DFT results

formula, symmetry, method, phonon free energy at 50 K [meV atom⁻¹], phonon free energy at 100 K [meV atom⁻¹], phonon free energy at 200 K [meV atom⁻¹], phonon free energy at 298 K [meV atom⁻¹], phonon free energy at 600 K [meV atom⁻¹], phonon free energy at 1000 K [meV atom⁻¹]
monoclinic Sc2Te3, #12, r2SCAN+rVV10, 24, 18, -6, -41, -194, -457
hexagonal La(SH)3, #176, r2SCAN meta-GGA, 110, 108, 95, 75, -22, -201
Ba2OsH6, Fm-3m, r2SCAN meta-GGA, 135, 132, 122, 106, 34, -106
HgBeS2, I-42d, r2SCAN meta-GGA, 48, 44, 27, 2, -115, -328
BaMo2O5(SeO3)2, Cmc21, r2SCAN meta-GGA, 68, 66, 53, 34, -62, -244
CsNbO3, P21/c, r2SCAN meta-GGA, 57, 53, 38, 14, -96, -298
Nd2Fe2O3Se2, I4/mmm, r2SCAN meta-GGA, 41, 38, 21, -5, -127, -346
cubic Na3AsS3, #198, r2SCAN meta-GGA, 31, 27, 7, -24, -160, -400